Simulation summary

At the DFT-HSE06 level, O interstitial defect in a low-density amorphous InGaZnO₄ network (4.75 g cm⁻³) (mean over sites) (remark: a learned potential made the glass; not checked against measurements, and a related check on crystals missed; the RPA puts such levels lower in energy) shows a (0/−2) level's depth below the conduction band minimum of 1.11 eV.